Relaxed structures from a DFT study of atomic H adsorbed on Al-terminated γ-TiAl(110) precovered with 11.0 Cl per nm²

They can include metastable forms and reference structures, such as a clean host or a free molecule. Learned potentials proposed many of the starting structures, and made any amorphous part.

A slab (Al48Cl15HTi36), relaxed in rev-vdW-DF2 with the first 48 atoms held:
100
Lattice="12.1905 0 0 -4.0635 11.2331 0 0 0 25" pbc="T T F"
Al 0 1.404 6
Al 4.064 1.404 6
Al 8.127 1.404 6
Al 0 4.212 6
Al 4.064 4.212 6
Al 8.127 4.212 6
Al 0 7.021 6
Al 4.064 7.021 6
Al 8.127 7.021 6
Al 0 9.829 6
Al 4.064 9.829 6
Al 8.127 9.829 6
Ti 2.032 0 7.404
Ti 6.095 0 7.404
Ti 10.159 0 7.404
Ti 2.032 2.808 7.404
Ti 6.095 2.808 7.404
Ti 10.159 2.808 7.404
Ti -2.032 5.617 7.404
Ti 2.032 5.617 7.404
Ti 6.095 5.617 7.404
Ti -2.032 8.425 7.404
Ti 2.032 8.425 7.404
Ti 6.095 8.425 7.404
Al 0 1.404 8.808
Al 4.064 1.404 8.808
Al 8.127 1.404 8.808
Al 0 4.212 8.808
Al 4.064 4.212 8.808
Al 8.127 4.212 8.808
Al 0 7.021 8.808
Al 4.064 7.021 8.808
Al 8.127 7.021 8.808
Al 0 9.829 8.808
Al 4.064 9.829 8.808
Al 8.127 9.829 8.808
Ti 2.032 0 10.212
Ti 6.095 0 10.212
Ti 10.159 0 10.212
Ti 2.032 2.808 10.212
Ti 6.095 2.808 10.212
Ti 10.159 2.808 10.212
Ti -2.032 5.617 10.212
Ti 2.032 5.617 10.212
Ti 6.095 5.617 10.212
Ti -2.032 8.425 10.212
Ti 2.032 8.425 10.212
Ti 6.095 8.425 10.212
Al 0 1.435 11.634
Al 4.078 1.374 11.61
Al 8.12 1.396 11.634
Al 4.11 4.195 11.56
Al -0.001 6.977 11.592
Al 4.073 7.043 11.555
Al 0.008 9.825 11.587
Al 4.088 9.862 11.624
Al -0.046 4.206 11.72
Al 8.067 4.245 11.66
Al 8.088 7.059 11.668
Al 8.138 9.829 11.677
Ti 2.23 5.559 12.941
Ti 2.075 8.423 12.931
Ti 6.05 2.743 13.012
Ti 5.982 5.675 13.045
Ti -1.935 8.448 13.02
Ti 6.02 8.443 12.954
Ti 1.999 11.159 12.99
Ti 2.059 0.018 13.082
Ti 10.186 0.031 13.051
Ti 2.236 2.842 13.065
Ti 9.921 2.894 13.118
Ti 10.046 5.705 13.066
Al -0.034 1.564 14.276
H 2.38 4.253 14.311
Al 0.228 7.012 14.255
Al 0.178 4.243 14.442
Al 3.976 7.04 14.425
Al 0.013 9.764 14.4
Al 4.454 1.32 14.553
Al 4.288 4.255 14.61
Al 7.307 4.189 14.808
Cl 9.418 1.327 14.979
Cl 6.449 9.629 15.044
Al -3.315 10.004 15.014
Cl 9.653 4.445 15.108
Cl 2.307 1.515 15.195
Al 6.847 6.788 15.208
Cl 9.266 7.526 15.156
Al 6.946 1.517 15.508
Al 2.479 9.237 15.488
Cl 0.265 5.846 16.227
Cl -0.193 2.631 16.321
Cl 3.852 4.363 16.729
Cl 3.596 7.651 16.676
Cl 0.482 9.249 16.695
Cl 3.554 10.853 16.727
Cl 4.933 1.28 16.789
Cl 7.475 3.228 16.969
Cl -3.175 10.314 17.122
Cl 6.848 6.935 17.332

A slab (Al48Cl15HTi36), relaxed in rev-vdW-DF2 with the first 48 atoms held:
100
Lattice="12.1905 0 0 -4.0635 11.2331 0 0 0 25" pbc="T T F"
Al 0 1.404 6
Al 4.064 1.404 6
Al 8.127 1.404 6
Al 0 4.212 6
Al 4.064 4.212 6
Al 8.127 4.212 6
Al 0 7.021 6
Al 4.064 7.021 6
Al 8.127 7.021 6
Al 0 9.829 6
Al 4.064 9.829 6
Al 8.127 9.829 6
Ti 2.032 0 7.404
Ti 6.095 0 7.404
Ti 10.159 0 7.404
Ti 2.032 2.808 7.404
Ti 6.095 2.808 7.404
Ti 10.159 2.808 7.404
Ti -2.032 5.617 7.404
Ti 2.032 5.617 7.404
Ti 6.095 5.617 7.404
Ti -2.032 8.425 7.404
Ti 2.032 8.425 7.404
Ti 6.095 8.425 7.404
Al 0 1.404 8.808
Al 4.064 1.404 8.808
Al 8.127 1.404 8.808
Al 0 4.212 8.808
Al 4.064 4.212 8.808
Al 8.127 4.212 8.808
Al 0 7.021 8.808
Al 4.064 7.021 8.808
Al 8.127 7.021 8.808
Al 0 9.829 8.808
Al 4.064 9.829 8.808
Al 8.127 9.829 8.808
Ti 2.032 0 10.212
Ti 6.095 0 10.212
Ti 10.159 0 10.212
Ti 2.032 2.808 10.212
Ti 6.095 2.808 10.212
Ti 10.159 2.808 10.212
Ti -2.032 5.617 10.212
Ti 2.032 5.617 10.212
Ti 6.095 5.617 10.212
Ti -2.032 8.425 10.212
Ti 2.032 8.425 10.212
Ti 6.095 8.425 10.212
Al 4.128 7.033 11.535
Al 8.141 1.373 11.593
Al 4.084 4.147 11.593
Al 8.109 4.213 11.566
Al -0.014 7.03 11.638
Al 8.1 7.034 11.582
Al 4.085 9.831 11.606
Al 8.115 9.846 11.62
Al 4.023 1.367 11.711
Al -0.022 1.457 11.667
Al -0.025 4.266 11.693
Al -0.033 9.816 11.776
Ti 6.151 2.689 12.941
Ti 6.088 5.623 12.917
Ti 1.902 0.06 13.032
Ti 10.061 2.846 13.049
Ti 1.989 2.959 13.018
Ti 10.011 5.633 13.013
Ti 2.329 5.678 12.985
Ti 2.211 8.324 13.001
Ti -2.22 8.387 13.039
Ti 6.06 8.398 12.978
Ti 2.11 11.187 13.048
Ti 6.129 11.22 13.06
Al 0.053 6.748 14.236
H 2.472 7.006 14.308
Al 8.218 1.402 14.435
Al 7.985 4.133 14.395
Al 4.486 4.168 14.424
Al 4.437 9.806 14.468
Al 4.315 6.96 14.57
Al -0.104 9.704 14.636
Al 11.602 1.505 14.739
Cl 1.83 1.584 14.976
Al -1.039 4.204 15.038
Cl 9.487 6.926 15.005
Cl -2.384 9.851 15.034
Cl 1.538 4.595 15.055
Al 7.164 6.823 15.13
Cl 2.248 9.656 15.118
Al 5.495 1.718 15.396
Al 6.788 10.228 15.606
Cl 0.065 7.836 16.263
Cl 4.205 0.071 16.461
Cl 4.325 3.373 16.586
Cl 7.499 5.043 16.558
Cl 7.336 1.635 16.74
Cl 4.069 6.798 16.732
Cl 4.817 10.077 16.793
Cl 7.473 8.402 16.851
Cl 11.664 0.681 16.978
Cl -1.149 4.359 17.178

A slab (Al48Cl15HTi36), relaxed in rev-vdW-DF2 with the first 48 atoms held:
100
Lattice="12.1905 0 0 -4.0635 11.2331 0 0 0 25" pbc="T T F"
Al 0 1.404 6
Al 4.064 1.404 6
Al 8.127 1.404 6
Al 0 4.212 6
Al 4.064 4.212 6
Al 8.127 4.212 6
Al 0 7.021 6
Al 4.064 7.021 6
Al 8.127 7.021 6
Al 0 9.829 6
Al 4.064 9.829 6
Al 8.127 9.829 6
Ti 2.032 0 7.404
Ti 6.095 0 7.404
Ti 10.159 0 7.404
Ti 2.032 2.808 7.404
Ti 6.095 2.808 7.404
Ti 10.159 2.808 7.404
Ti -2.032 5.617 7.404
Ti 2.032 5.617 7.404
Ti 6.095 5.617 7.404
Ti -2.032 8.425 7.404
Ti 2.032 8.425 7.404
Ti 6.095 8.425 7.404
Al 0 1.404 8.808
Al 4.064 1.404 8.808
Al 8.127 1.404 8.808
Al 0 4.212 8.808
Al 4.064 4.212 8.808
Al 8.127 4.212 8.808
Al 0 7.021 8.808
Al 4.064 7.021 8.808
Al 8.127 7.021 8.808
Al 0 9.829 8.808
Al 4.064 9.829 8.808
Al 8.127 9.829 8.808
Ti 2.032 0 10.212
Ti 6.095 0 10.212
Ti 10.159 0 10.212
Ti 2.032 2.808 10.212
Ti 6.095 2.808 10.212
Ti 10.159 2.808 10.212
Ti -2.032 5.617 10.212
Ti 2.032 5.617 10.212
Ti 6.095 5.617 10.212
Ti -2.032 8.425 10.212
Ti 2.032 8.425 10.212
Ti 6.095 8.425 10.212
Al 0.008 1.415 11.649
Al 4.035 1.404 11.622
Al -0.004 4.231 11.588
Al 4.063 4.218 11.593
Al 8.133 4.208 11.573
Al 4.067 7.034 11.639
Al 8.123 7.04 11.596
Al -0.017 9.799 11.629
Al 4.075 9.847 11.637
Al 8.133 9.845 11.646
Al 8.135 1.376 11.677
Al 0.008 7.026 11.658
Ti 6.108 2.859 12.885
Ti 10.153 2.837 13.032
Ti 2.048 5.608 12.978
Ti 6.087 5.648 13
Ti 10.119 5.615 12.958
Ti -2.095 8.392 13.026
Ti -2.025 11.224 13.023
Ti 1.896 11.206 12.984
Ti 2.058 2.883 13.064
Ti 2.06 8.405 13.059
Ti 6.104 8.469 13.051
Ti 10.232 0.017 13.165
Al -0.11 4.301 14.341
H 1.766 4.255 14.325
Al 8.067 4.27 14.339
Al 4.235 4.241 14.368
Al 8.068 6.983 14.398
Al 3.972 9.896 14.367
Al 0.395 1.445 14.505
Al 8.487 9.82 14.554
Al 7.965 1.44 14.817
Al 4.611 6.947 14.849
Cl 5.678 1.558 14.853
Cl 1.242 9.777 14.901
Cl 2.119 6.85 15.036
Cl 10.317 1.603 15.234
Cl 6.273 9.737 15.247
Al -1.648 6.468 15.484
Al -1.193 9.909 15.522
Al 2.79 2.07 15.6
Cl 7.923 3.207 16.439
Cl 3.772 11.001 16.512
Cl -0.402 4.868 16.611
Cl 3.889 3.763 16.702
Cl 8.598 6.548 16.735
Cl 0.866 1.965 16.849
Cl -0.566 8.079 16.788
Cl -3.238 9.889 16.824
Cl 3.664 0.338 16.938
Cl 4.802 7.23 16.985

A slab (Al48Cl15HTi36), relaxed in rev-vdW-DF2 with the first 48 atoms held:
100
Lattice="12.1905 0 0 -4.0635 11.2331 0 0 0 25" pbc="T T F"
Al 0 1.404 6
Al 4.064 1.404 6
Al 8.127 1.404 6
Al 0 4.212 6
Al 4.064 4.212 6
Al 8.127 4.212 6
Al 0 7.021 6
Al 4.064 7.021 6
Al 8.127 7.021 6
Al 0 9.829 6
Al 4.064 9.829 6
Al 8.127 9.829 6
Ti 2.032 0 7.404
Ti 6.095 0 7.404
Ti 10.159 0 7.404
Ti 2.032 2.808 7.404
Ti 6.095 2.808 7.404
Ti 10.159 2.808 7.404
Ti -2.032 5.617 7.404
Ti 2.032 5.617 7.404
Ti 6.095 5.617 7.404
Ti -2.032 8.425 7.404
Ti 2.032 8.425 7.404
Ti 6.095 8.425 7.404
Al 0 1.404 8.808
Al 4.064 1.404 8.808
Al 8.127 1.404 8.808
Al 0 4.212 8.808
Al 4.064 4.212 8.808
Al 8.127 4.212 8.808
Al 0 7.021 8.808
Al 4.064 7.021 8.808
Al 8.127 7.021 8.808
Al 0 9.829 8.808
Al 4.064 9.829 8.808
Al 8.127 9.829 8.808
Ti 2.032 0 10.212
Ti 6.095 0 10.212
Ti 10.159 0 10.212
Ti 2.032 2.808 10.212
Ti 6.095 2.808 10.212
Ti 10.159 2.808 10.212
Ti -2.032 5.617 10.212
Ti 2.032 5.617 10.212
Ti 6.095 5.617 10.212
Ti -2.032 8.425 10.212
Ti 2.032 8.425 10.212
Ti 6.095 8.425 10.212
Al 0.015 1.397 11.628
Al 4.074 1.37 11.635
Al 0.017 4.208 11.607
Al -0.011 7.024 11.597
Al 8.106 6.987 11.634
Al 0.02 9.82 11.639
Al 4.066 9.822 11.643
Al 8.139 9.852 11.56
Al 8.1 1.439 11.662
Al 4.047 4.245 11.661
Al 8.097 4.203 11.714
Al 4.056 7.046 11.658
Ti -2.095 8.427 12.937
Ti 2.026 8.391 12.948
Ti 6.161 8.543 12.945
Ti 2.069 2.756 13.028
Ti 5.957 2.814 13.001
Ti 6.065 5.741 13.002
Ti -2.037 11.169 12.97
Ti 2.056 11.16 12.996
Ti 10.153 0.036 13.059
Ti 10.258 2.832 13.053
Ti -1.966 5.559 13.077
Ti 1.959 5.649 13.064
Al 8.164 9.835 14.344
Al 8.111 1.588 14.411
Al -0.102 7.032 14.37
Al 0.409 1.356 14.472
Al 0.2 4.194 14.472
Al 8.442 7.02 14.512
Al 3.573 4.194 14.652
H -1.591 5.941 14.771
Cl 5.933 4.312 14.944
Al 4.669 10.052 14.888
Cl 5.848 1.33 14.979
Cl 5.997 7.272 15.004
Cl 2.308 9.569 15.037
Cl 10.491 1.394 15.197
Al 2.594 6.615 15.284
Al 9.586 4.426 15.437
Al -1.592 9.326 15.408
Al 2.789 1.737 15.516
Cl 8.256 2.793 16.511
Cl -0.421 11.023 16.485
Cl -0.393 7.766 16.625
Cl -0.685 4.284 16.727
Cl 8.548 6.093 16.689
Cl 8.652 9.478 16.694
Cl 0.939 1.495 16.837
Cl 3.672 3.321 16.926
Cl 4.949 10.059 17.019
Cl 3.026 6.97 17.321

A slab (Al48Cl15HTi36), relaxed in rev-vdW-DF2 with the first 48 atoms held:
100
Lattice="12.1905 0 0 -4.0635 11.2331 0 0 0 25" pbc="T T F"
Al 0 1.404 6
Al 4.064 1.404 6
Al 8.127 1.404 6
Al 0 4.212 6
Al 4.064 4.212 6
Al 8.127 4.212 6
Al 0 7.021 6
Al 4.064 7.021 6
Al 8.127 7.021 6
Al 0 9.829 6
Al 4.064 9.829 6
Al 8.127 9.829 6
Ti 2.032 0 7.404
Ti 6.095 0 7.404
Ti 10.159 0 7.404
Ti 2.032 2.808 7.404
Ti 6.095 2.808 7.404
Ti 10.159 2.808 7.404
Ti -2.032 5.617 7.404
Ti 2.032 5.617 7.404
Ti 6.095 5.617 7.404
Ti -2.032 8.425 7.404
Ti 2.032 8.425 7.404
Ti 6.095 8.425 7.404
Al 0 1.404 8.808
Al 4.064 1.404 8.808
Al 8.127 1.404 8.808
Al 0 4.212 8.808
Al 4.064 4.212 8.808
Al 8.127 4.212 8.808
Al 0 7.021 8.808
Al 4.064 7.021 8.808
Al 8.127 7.021 8.808
Al 0 9.829 8.808
Al 4.064 9.829 8.808
Al 8.127 9.829 8.808
Ti 2.032 0 10.212
Ti 6.095 0 10.212
Ti 10.159 0 10.212
Ti 2.032 2.808 10.212
Ti 6.095 2.808 10.212
Ti 10.159 2.808 10.212
Ti -2.032 5.617 10.212
Ti 2.032 5.617 10.212
Ti 6.095 5.617 10.212
Ti -2.032 8.425 10.212
Ti 2.032 8.425 10.212
Ti 6.095 8.425 10.212
Al 0.001 1.412 11.597
Al 4.085 1.433 11.634
Al 0.008 4.203 11.632
Al 0.002 7.009 11.586
Al -0.002 9.834 11.568
Al 8.136 9.823 11.59
Al 8.138 1.384 11.666
Al 4.074 4.205 11.664
Al 8.11 4.228 11.658
Al 4.043 7.049 11.66
Al 8.109 7.015 11.669
Al 4.033 9.855 11.67
Ti 2.055 0.018 12.928
Ti 6.096 8.547 12.934
Ti 1.951 11.212 12.936
Ti 6.141 2.745 13.014
Ti 1.995 2.756 12.983
Ti -1.966 5.64 13.04
Ti 6.015 5.707 12.996
Ti -1.986 8.394 12.952
Ti 10.246 0.037 13.073
Ti 10.151 2.801 13.094
Ti 2.045 5.604 13.066
Ti 1.96 8.439 13.08
H 1.716 7 14.294
Al 8.353 9.835 14.326
Al 0.016 1.369 14.413
Al 8.128 4.427 14.404
Al -0.089 7.088 14.43
Al -0.117 9.84 14.392
Al 0.402 4.169 14.508
Al 3.74 7.039 14.568
Cl 6.405 1.149 15.032
Al 8.822 1.61 15.043
Cl 5.891 4.21 14.979
Cl 6.035 7.295 14.958
Cl 10.477 4.232 15.21
Al 2.849 9.541 15.232
Cl 5.155 10.4 15.25
Al 2.516 0.972 15.416
Al 9.464 7.398 15.408
Al 2.802 4.619 15.532
Cl 3.665 2.692 16.493
Cl 8.272 5.715 16.499
Cl 8.348 9.057 16.574
Cl -0.415 10.65 16.632
Cl 0.592 1.139 16.728
Cl -0.804 7.232 16.713
Cl 0.939 4.446 16.854
Cl 3.735 6.209 16.877
Cl 8.881 1.99 17.157
Cl 2.684 9.628 17.356

A slab (Al48Cl15Ti36), relaxed in rev-vdW-DF2 with the first 48 atoms held:
99
Lattice="12.1905 0 0 -4.0635 11.2331 0 0 0 25" pbc="T T F"
Al 0 1.404 6
Al 4.064 1.404 6
Al 8.127 1.404 6
Al 0 4.212 6
Al 4.064 4.212 6
Al 8.127 4.212 6
Al 0 7.021 6
Al 4.064 7.021 6
Al 8.127 7.021 6
Al 0 9.829 6
Al 4.064 9.829 6
Al 8.127 9.829 6
Ti 2.032 0 7.404
Ti 6.095 0 7.404
Ti 10.159 0 7.404
Ti 2.032 2.808 7.404
Ti 6.095 2.808 7.404
Ti 10.159 2.808 7.404
Ti -2.032 5.617 7.404
Ti 2.032 5.617 7.404
Ti 6.095 5.617 7.404
Ti -2.032 8.425 7.404
Ti 2.032 8.425 7.404
Ti 6.095 8.425 7.404
Al 0 1.404 8.808
Al 4.064 1.404 8.808
Al 8.127 1.404 8.808
Al 0 4.212 8.808
Al 4.064 4.212 8.808
Al 8.127 4.212 8.808
Al 0 7.021 8.808
Al 4.064 7.021 8.808
Al 8.127 7.021 8.808
Al 0 9.829 8.808
Al 4.064 9.829 8.808
Al 8.127 9.829 8.808
Ti 2.032 0 10.212
Ti 6.095 0 10.212
Ti 10.159 0 10.212
Ti 2.032 2.808 10.212
Ti 6.095 2.808 10.212
Ti 10.159 2.808 10.212
Ti -2.032 5.617 10.212
Ti 2.032 5.617 10.212
Ti 6.095 5.617 10.212
Ti -2.032 8.425 10.212
Ti 2.032 8.425 10.212
Ti 6.095 8.425 10.212
Al 4.123 7.029 11.548
Al 8.143 1.376 11.595
Al 4.09 4.143 11.591
Al 8.115 4.218 11.569
Al -0.017 7.024 11.648
Al 8.107 7.037 11.583
Al 4.083 9.829 11.611
Al 8.118 9.844 11.62
Al 4.025 1.371 11.708
Al -0.025 1.456 11.664
Al -0.028 4.26 11.687
Al -0.037 9.824 11.775
Ti 6.159 2.698 12.941
Ti 6.101 5.625 12.901
Ti 1.899 0.073 13.035
Ti 1.98 2.945 13.012
Ti 2.326 5.636 12.99
Ti 10.031 5.644 13.012
Ti 2.181 8.327 12.995
Ti -2.201 8.391 13.036
Ti 6.078 8.399 12.968
Ti 10.064 2.851 13.052
Ti 2.11 11.201 13.053
Ti 6.131 11.223 13.061
Al 0.129 6.766 14.278
Al 8.218 1.407 14.44
Al 7.997 4.145 14.397
Al 4.474 4.185 14.417
Al 4.42 9.8 14.443
Al 4.179 6.966 14.517
Al 11.596 1.516 14.749
Al -0.115 9.717 14.689
Cl 1.825 1.589 14.987
Al -1.039 4.225 15.042
Cl 9.45 6.934 14.982
Cl -2.394 9.858 15.032
Cl 1.54 4.603 15.068
Cl 2.225 9.649 15.106
Al 7.074 6.833 15.171
Al 5.499 1.721 15.396
Al 6.762 10.243 15.613
Cl 0.008 7.881 16.308
Cl 4.204 0.082 16.484
Cl 4.327 3.375 16.577
Cl 7.492 5.048 16.561
Cl 7.337 1.645 16.745
Cl 4.168 6.785 16.71
Cl 4.787 10.07 16.779
Cl 7.467 8.422 16.858
Cl 11.639 0.693 16.988
Cl -1.16 4.369 17.183
